Calculated properties

Zr2CN (space group P4/mmm) by r2SCAN+rVV10 → net spin moment 0.0 Bohr magnetons per atom
cerium(IV) germanate (space group I4₁/amd, No. 141) by r2SCAN+rVV10 → net spin moment 0.0 Bohr magnetons per atom
B1 F1 Hf1 O3 (space group Pmma, No. 51) by hybrid DFT (HSE06) → net spin moment 0.0 Bohr magnetons per atom
Cd1 Ga4 Li1 (space group P6̄m2, No. 187) by DFT (r2SCAN) → net spin moment 0.0 Bohr magnetons per atom